First-principles data

* Ge dangling bond (backed by two Si and one Ge) with N in place of the Ge near the interface of SiO2 on relaxed Si0.5Ge0.5(001), located in Si₀.₅Ge₀.₅, interface 1 at a distance of 1.4 Å: DFT-HSE06 (remark: one site in one model; not checked against measurements) passivation reaction energy (negative if exothermic) exchanging atoms with N2 molecules and Ge (Fermi level at mid-gap of Si0.5Ge0.5) -0.57 eV